Simulation summary

## Ir₄Tl₄AlB in C2/m
DFT-PBEsol results
remark: without LO-TO splitting
highest optical phonon frequency at Γ: 661 cm⁻¹